DFT results

Mo6Nb5Ta(0 0 1) in Immm, No. 71, 20.3 Å thick layer by HSE06 hybrid DFT → DOS within ~0.2 eV of EF 0.627 states/eV per atom
FeRh4ZnPb2 in P4/mmm by HSE06 hybrid DFT → net magnetization 0.55 μB per atom
Ga2Tb in P6/mmm, No. 191 by PBEsol+U+SOC → net magnetization 2.06 μB per atom
Co(1 1 0) in Fm-3m, No. 225, 6.1 Å thick layer by DFT (PBEsol) → mean nearest-neighbour distance 2.352 Å, extent of the slab's atomic coordinates along the surface normal 4.673 Å, separation of the closest pair of atoms 2.337 Å